Simulation summary

Ta-Co-Au compound Ta$_2$Co$_3$Au$_2$ (space group R$\bar{3}$m) / EAM (force field) (remark: without LO-TO splitting) / highest zone-center phonon frequency 230 cm⁻¹
barium scandium nitride Ba$_2$ScN$_4$ (space group I4/mmm) / LDA / density of states within about 0.4 eV of the Fermi level 1.018 states/eV per atom
lanthanum cobalt germanide La$_3$Co$_2$Ge$_4$ (space group C2/m) / SevenNet-0 (machine-learned potential) / volume 21.4 Å³ per atom
Sc$_4$SiSe$_3$ (space group I4/mmm) / HSE06 (remark: doubtful: it includes the strain energy of another functional's geometry) / formation energy -1.60 eV per atom
Nb-Mo-Cr compound Nb$_4$Mo$_3$Cr (space group P4/mmm), vanadium dopant on a Nb site (8-fold site), sublattice concentration 1/16 / SG4 (remark: doubtful: it includes the strain energy of another functional's geometry) / substitution energy 0.16 eV
In$_2$Al$_5$P$_2$As$_5$ (space group Cm), neutral antisite P on the As sublattice (site 3 of 5), 42-atom cell, μ$_i$ = μ$_i$(pure element) / LDA / formation energy -0.18 eV
CsBC$_4$N$_4$ (space group C2/c), neutral C vacancy defect, 40-atom cell, μ$_i$ = μ$_i$(pure element) / r2SCAN / formation energy 2.56 eV
Ag4SnSe5 (space group I4/m), (001) surface, 10.9 Å film / MACE-MPA-0 (machine-learned potential) / surface energy 0.20 J/m²
Cr-Ni compound CrNi$_2$ (space group I4/mmm), (0 0 1) slab, 5.3 Å thin film / HISS / density of states within about 0.2 eV of the Fermi level 0.703 states/eV per atom
Rh-Cu-In compound RhCu$_2$In (space group I$\bar{4}$m2) / r2SCAN+SOC / density of states within about 0.2 eV of the Fermi level 0.327 states/eV per atom / mean Fermi velocity 7.786 10⁵ m/s
Ni-Al compound Ni$_5$Al (space group Pmmn) / r2SCAN / volume 10.8 Å³ per atom
ZnN6 (space group C2), Cl substituting for Zn, 25% Cl / optB88-vdW / net spin moment of the cell 0.999 μB / largest spin moment on one atom 0.167 μB
La-Au compound La$_5$Au (space group P4/mmm) / optPBE-vdW (remark: doubtful: it includes the strain energy of another functional's geometry) / formation energy -0.28 eV per atom
Ta-Nb compound Ta$_6$Nb (space group R$\bar{3}$), neutral antisite Ta on the Nb sublattice, periodic cell with 35 atoms / r2SCAN / mean outward shift of the defect site's first shell of neighbours 0.011 Å / largest shift of a host atom 0.018 Å
Sc6C2Bi3 (space group I4/mmm), (101) surface, 8.7 Å film / HSE06 / density of states within about 0.2 eV of the Fermi level 0.503 states/eV per atom
Mg-Y-Pd-Au compound MgYPdAu (space group F$\bar{4}$3m), (1 1 0) slab, 9.6 Å thin film / r2SCAN / theoretical band gap 0.00 eV
vanadium aluminum selenide V$_4$AlSe$_8$ (space group F$\bar{4}$3m) / PET-OMat-S (machine-learned potential) / shear modulus (Hill average) 33.07 GPa / Young's modulus (Hill average) 82.21 GPa / elastic constant C11 91.87 GPa / elastic constant C12 33.98 GPa / elastic constant C44 36.16 GPa / Poisson's ratio (Hill average) 0.243
TlSe-type InGaTe$_2$, Se dopant on a Ga site, sublattice concentration 1/8 / LDA / theoretical gap between filled and empty levels 0.000 eV
Ag$_2$HgBr$_4$ (silver tetrabromomercurate(II)) (space group I$\bar{4}$) / HSE06 / density 5.168 g/cm³ / mean distance to the nearest neighbour 2.674 Å / lattice constant a 6.152 Å / lattice constant c 12.49 Å / mean distance from Ag to its 4 nearest neighbours 2.725 Å
Al$_4$NAs$_3$ (space group C2), neutral interstitial Al, periodic cell with 48 atoms / HLE17 / density of states within about 0.4 eV of the Fermi level 0.064 states/eV per atom
CuAlSeTe (space group Cc), (010) surface, 12.2 Å film / r2SCAN / ionization potential 5.34 eV
hafnium nickel silicide HfNi$_2$Si$_2$ (space group I4/mmm), Li dopant on a Ni site, sublattice concentration 1/10 / PBEsol / substitution energy 0.98 eV
Ba-Ca compound BaCa$_6$ (space group R$\bar{3}$), (10$\bar{1}$0) slab, 14.2 Å thin film / PBEsol / work function 2.72 eV
ZnBiInS4 (space group Imma), neutral S vacancy (next to 1 Bi, 2 In and 1 Zn), 28-atom cell, from the pure elements / PET-OMat-S (machine-learned potential) / formation energy 1.44 eV
indium gold antimonide InAu$_2$Sb (space group Pm), neutral Sb vacancy defect, periodic cell with 32 atoms / r2SCAN / mean outward shift of the defect site's first shell of neighbours 0.009 Å / largest shift of a host atom 0.253 Å
ZrNiCuAl (space group P-6m2), (11-20) surface, 8.3 Å film / r2SCAN / surface energy 2.07 J/m²
SrScAgTe$_2$Se (space group Cmc2$_1$) / PET-OMat-S+D3(BJ) (machine-learned potential) / shear modulus (Hill average) 22.10 GPa / Young's modulus (Hill average) 56.92 GPa / highest zone-centre vibration of the computed cell 222.9 cm⁻¹ / energy of mixing from SrScAgTe3 and SrScAgSe3 in the Cmcm structure 14.51 meV/atom / Poisson's ratio (Hill average) 0.288 / longitudinal speed of sound in a polycrystal 3.522 km/s
Zr-Nb-Ga compound ZrNbGa (space group P4/nmm), neutral antisite Nb on the Zr sublattice, 24-atom cell, μ$_i$ = μ$_i$(pure element) / vdW-DF3-opt2 (remark: doubtful: it includes the strain energy of another functional's geometry) / formation energy 0.74 eV
Ni$_2$SeTe$_2$(0 0 1) surface (space group P$\bar{1}$), 19.9 Å thin film / HSE06 / work function 4.88 eV
hafnium nickel silicide Hf$_3$Ni$_4$Si$_4$ (space group Immm), Zr dopant on a Hf site (6-fold site), sublattice concentration 1/9 / r2SCAN+rVV10 / substitution energy -0.32 eV
tantalum molybdenum rhenium selenide TaMoReSe$_6$ (space group Cm), nanosheet, 1 layer thick / BEEF-vdW / theoretical smallest direct gap 0.987 eV
lithium calcium lead chloride Li$_2$CaPbCl$_6$ (space group R3) / HSE06 / lattice constant a 6.825 Å / lattice constant c 18.33 Å